α-quartz SiO$_2$(0001) with 9.7 geminal silanols per nm², reaction O-H* + AlMe3 → O-AlMe2* + CH4 (first ligand exchange), 1.44 nm² surface cell | transition-state theory on r²SCAN+rVV10 (remark: this method missed its lab check on barriers) | lg(k/s⁻¹), adsorbed state → TS, at 400 °C 8.6